Calculations on the band of the bend of OH bonded to Hf (mixed with the torsion of OH bonded to Hf; the higher in wavenumber of 2 such; one mode per cell) at the reacting site after the step Mo(CO)6 → Mo(CO)5* + CO on hydroxylated monoclinic HfO2(-111) with terminal and bridging OH densities of 2.3 and 2.3 nm⁻² respectively (computational cell 1.3 nm² in area) with r2SCAN+rVV10 (remark: the product may have lower forms) yield a relative contribution of the named vibration to the band of 68 %. Calculations on neutral Si–Sn bond hydrolysis in Si(OH)3–SnH3 (SiGeSn cluster model) in water (pure water, 3 explicit water molecules added, via the associative pathway) with ωB97M-V/SMD//B3LYP-D4 (remark: this method missed its lab check; the change with temperature is unreliable) yield a ΔG‡(80 °C, largest rise from reactants or any earlier minimum) of 66.9 kJ mol⁻¹, a log10 of the reaction rate per bond in 1/s from the Eyring equation for pure water at 80 °C of 3.0, a ΔG‡(160 °C, largest rise from reactants or any earlier minimum) of 81.5 kJ mol⁻¹ and a log10 of the reaction rate per bond in 1/s from the Eyring equation for pure water at 160 °C of 3.1.